| Crystal | Symmetry | Case | Method | Result |
|---|---|---|---|---|
| HfZr3Mo2N6 | P-3m1 | +1% biaxial strain in the (11-20) plane | GGA-PBEsol | calculated E_gap 0.00 eV |
| spinel nickel germanate | - | -0.75% biaxial strain in the (001) plane | PBEsol0 | net magnetization 0.57 μ_B/atom |